{"formula": "LaCuAs", "sg": "P6_3/mmc", "case": "fixed LaAgAs cell", "xc": "hybrid DFT (HSE06)", "theoretical Eg [eV]": 0.0}
{"formula": "RuRh2Pt", "sg": "I-4m2", "xc": "r²SCAN+rVV10", "volume [Å^3/atom]": 14}
{"formula": "HfTaW2C4", "sg": "Cmmm", "case": "fixed HfTaNb2C4 cell", "xc": "hybrid DFT (HSE06)", "mean density of states in a window of roughly ±0.2 eV centred on EF [states/eV per atom]": 0.298}
{"formula": "Cu3Sn", "sg": "P6_3/mmc", "case": "+2% biaxial strain in (0001), no Poisson relaxation", "xc": "PET-OMAD-S (machine-learned potential)", "remark": "without LO-TO splitting", "highest Γ-point phonon frequency [cm^-1]": 204}
{"formula": "Nb2WTiC4", "sg": "Cm", "xc": "HISS+SOC", "mean density of states in a window of roughly ±0.2 eV centred on EF [states/eV per atom]": 0.265}
{"formula": "Al5P3As2", "sg": "I-4m2", "xc": "DFT (PBEsol)", "theoretical Eg [eV]": 1.3}
{"formula": "La2Fe2Al2C", "sg": "C2/m", "xc": "HISS", "theoretical Eg [eV]": 0.0}
{"formula": "GaAl4P4As", "sg": "R3m", "xc": "PET-OMat-S (machine-learned potential)", "elastic stiffness constant C44 [GPa]": 40.49, "Poisson's ratio (Voigt–Reuss–Hill average)": 0.253, "hardness (Vickers, empirical estimate) [GPa]": 6.919, "polycrystalline longitudinal sound velocity [km s⁻¹]": 6.885, "polycrystalline shear wave velocity [km s⁻¹]": 3.959, "Debye temperature (elastic) [K]": 471.6}
{"formula": "NiAs-type SnCu", "xc": "DFT (r2SCAN)", "a [angstrom]": 4.147, "c lattice constant [angstrom]": 5.008, "mass per unit volume [g/cm3]": 8.116, "mean nearest-neighbour (NN) spacing [angstrom]": 2.603, "minimum nearest-neighbour distance for Sn [angstrom]": 2.702, "experimental value": "a = 4.198, c = 5.096 Å (NiAs type, 298 K)"}
{"formula": "Ge5C3", "sg": "Cm", "case": "+1% isotropic strain within the (001) plane", "xc": "DFT (r2SCAN)", "longest C–neighbour distance in the first coordination sphere [angstrom]": 1.578, "strain perpendicular to the (001) plane [%]": -0.667}
{"formula": "MgYPt2Si2", "sg": "P-3m1", "xc": "PET-OMat-S (machine-learned potential)", "min. optical phonon freq. at Γ (imag. as negative) [cm^-1]": 62.41}
{"formula": "MgTe", "sg": "Fm-3m", "xc": "DFT (PBEsol)", "bulk modulus K [GPa]": 50}